Computed values

[PBEsol] Ga2Au2CaLa in C2/m, monoclinic: density of states within about 0.4 eV of the Fermi level = 0.641 states/eV per atom
[HSE06] ZrMgN2, (001) film, about 11 Å thick ({11-20} on the underlying hexagonal axes), with Ca for the outermost Mg: ionization energy = 3.48 eV
[rev-vdW-DF2] SnMgSr2 (1 1 0) surface in Fm-3m, cubic, 8.5 Å film (remark: doubtful: it includes the strain energy of another functional's geometry): surface energy = 0.61 J/m2
[PBEsol] InAs, B_In defect, 6.25% B: calculated gap between filled and empty levels = 0.000 eV
[MS-B86bl] Y3Ir2NiAl3 in P31m, neutral Ir vacancy, 27-atom cell: density of states within about 0.4 eV of the Fermi level = 0.638 states/eV per atom
[HSE06] TiNi2Al5 in P2/m, In substituting for Al (site 3 of 4), 1 in 20: substitution energy = 0.94 eV
[LDA] Y2NiAl4Si2 in I4/mmm: calculated band gap = 0.00 eV
[PET-OMat-S (machine-learned potential)] Mg2Cd3Se5 in I-4m2, I substituting for Se (site 1 of 3), 1 in 25: substitution energy = 0.50 eV
[r2SCAN+D3(BJ)] LiBa2CuP2 in P-6m2, (11-20) surface, 6.4 Å film: electron affinity = 2.31 eV
[PET-OMat-S (machine-learned potential)] PdCs2Sb2 in Cmcm, orthorhombic: volume = 41.2 Å³/atom
[PET-OMat-S (machine-learned potential)] InAg2 in Cmcm, orthorhombic: volume = 19.6 Å³/atom
[HSE06] Zr2AlSi2, (100) film, about 8 Å thick (on the ordered crystal's own axes), with Sn for the outermost Al: work function = 4.29 eV
[r²SCAN] CdOsF6 in R-3, neutral Cd vacancy, 32-atom cell: mean outward shift of the defect site's first shell of neighbours = 0.093 Å, largest shift of a host atom = 0.096 Å
[r2SCAN+D3(BJ)] VWNb2S8 in Pmm2, orthorhombic, neutral vanadium antisite on the Nb site (site 1 of 2), 24-atom cell: density of states within about 0.4 eV of the Fermi level = 0.315 states/eV per atom, spin polarisation near the Fermi level = -33.38 %, net spin moment of the cell = 4.899 μB, largest spin moment on one atom = 1.335 μB
[r2SCAN+D3(BJ)] GaInSSe2 in R3m, rhombohedral, sheet, 1 layer: formation energy = -0.69 eV/atom
[PBEsol] Rh2IrW in Amm2, orthorhombic, Nb_W defect (site 2 of 2), 1 in 8: density of states within about 0.4 eV of the Fermi level = 0.633 states/eV per atom
[r²SCAN] Fe4Mn3 (1 1 0) surface in C2/m, monoclinic, 3.8 Å film (remark: doubtful): work function = 4.52 eV
[TM] ZnRu2O6 (1 0 1) surface in P4_2/mnm, tetragonal, 8.1 Å film: density of states within about 0.2 eV of the Fermi level = 0.525 states/eV per atom
[r2SCAN+SOC] AuPt2Sc3 in P4/mmm, tetragonal, neutral Au_Pt defect, 24-atom cell: density of states within about 0.4 eV of the Fermi level = 0.574 states/eV per atom
[HSE06] NbPt in Pmma, (100) surface, 6.9 Å film (remark: doubtful: it includes the strain energy of another functional's geometry): surface energy = 2.42 J/m2
[r2SCAN+SOC] SrCu2AsSb in P4/nmm, (100) surface, 8.8 Å film (remark: doubtful): density of states within about 0.2 eV of the Fermi level = 0.476 states/eV per atom
[HISS] MgBeSe2 in Cm, (010) surface, 5.8 Å film: electron affinity = 3.14 eV
[HSE06] RhCu5 in C2/m: density of states within about 0.2 eV of the Fermi level = 0.262 states/eV per atom
[PBEsol] MnBaP2Se8 (10-10) surface in P-3, trigonal, 10.5 Å film: ionization energy = 5.47 eV